Simulation summary

Within WC, BaScSiF in P4/nmm (+1.5% biaxial strain in the (100) plane, other dimensions held) is found to have a computed E_g^dir of 0.540 eV.